ωB97X-D3(BJ) predicts that the gas-phase insertion transition state [RhH(CO)4···SiH2]‡ leading to Rh(SiH3)(CO)4 (step 1 of 2 on the singlet surface) has a length of the Rh–H bond that is cleaved in the reaction of 1.60 angstrom, a rhodium-hydrogen bond order from Mayer analysis for the bond that the reaction breaks of 0.71, a r(Rh–Si) for the bond made in the reaction of 2.81 angstrom, a Mayer bond order of the Rh–Si bond formed in the reaction of 0.38, a r(Si–H) for the bond made in the reaction of 2.13 angstrom and a Mayer bond order of the Si–H bond formed in the reaction of 0.14.